According to DFT (LDA), BaCdPt₂In (space group F222) has an average DOS within approximately ±0.4 eV of the Fermi level of 0.477 states/eV per atom.